Calculated properties

Al3 Fe2 Ni1 (P4/mmm, #123), Ga_Al (next to 6 Al, 4 Fe and 4 Ni), 1 in 12; GGA-PBEsol; lattice constant a 2.863 Å; unit cell dimension c 8.449 Å; ⟨d_NN⟩ (dopant site, 14-fold coordination) 2.632 Å; volume change per atom 0.066 %
Cu1 Mg1 Pd2 (P4/mmm, #123); r²SCAN; lattice constant a 4.224 Å; unit cell dimension c 3.186 Å